Calculated properties

Formula, System, Theory, Mean bond length of Te to its host neighbors in the ninth layer [angstrom], "Mean Te–host bond length in the top atomic layer, without that site's Cl [angstrom]"
Cl-covered Ge(001)-2×1, "neutral Te atom on Ge's site, 1.28 nm² cell", r2SCAN+rVV10, 2.73, 2.71